PBEsol predicts that rhombohedral lanthanum aluminum oxide (+2% [11-20] uniaxial strain, lateral dimensions fixed) has a strain energy per atom of 4.220 meV atom⁻¹ and a uniaxial stress (tension positive) of 6.782 GPa. r²SCAN+SOC gives Y2InGe (yttrium indium germanide) (space group Amm2) a mean atomic volume of 25 Å3/atom. HSE06 predicts that the La-Pt-In compound LaPtIn3 (space group I4mm) has a density of states N(E) averaged over approximately E_F ± 0.2 eV of 0.409 states/eV per atom. PET-OMat-S (machine-learned potential) gives KRbLaSbSe4 (space group P2/m) an E_f of -1.2 eV atom⁻¹. PBEsol gives Ga3AlSb3As (space group Pm) an E_f of -0.1 eV atom⁻¹. LDA gives MgZn3Se4 (space group P-43m) an electron band mass of 0.11 m_0. HSE06+D3 gives AgNCO (space group Cmcm) (-1% biaxial strain in the (100) plane) (remark: doubtful: it relaxed to a cell whose proportions differ from the given one's by over 8%; without LO-TO splitting) a highest Γ-point phonon frequency of 2291 1/cm. PBEsol predicts that Mg4PbSSe2Te2 (space group Cm) has an electron band mass of 0.41 m_0. PBEsol predicts that GaAl7Sb8 (gallium aluminum antimonide) (space group P3m1) has an E_f of -0.1 eV atom⁻¹. optB88-vdW gives Ge4Si3Sn (space group P3m1) a density of states N(E) averaged over approximately E_F ± 0.2 eV of 0.110 states/eV per atom. r2SCAN predicts that C2Nb4SbSi (space group P-6m2) has a mean atomic volume of 15 Å3/atom. PBEsol gives InGa3N4 (space group Amm2) (-2% biaxial strain in the (001) plane) a mean atomic volume of 12 Å3/atom.